Simulation summary

Calculations on Cd2BeO3 in P21 with r2SCAN yield a density ρ of 6.99 g cm⁻³, a decomposition energy (negative if stable) of 63 meV/atom and a cohesive energy per atom of 4.18 eV/atom. Calculations on orthorhombic CdGa₆GeAs₈ in #44 with r2SCAN yield a modulus of rigidity of 40 GPa and a Young's modulus of 100 GPa. With r2SCAN+rVV10, we obtain for trigonal Sr₂AgHgSnSb in #156 a B_0 of 43 GPa. With r2SCAN+rVV10, we obtain for trigonal ScSbN in #156 a magnetic moment per atom of 0.00 Bohr magnetons per atom.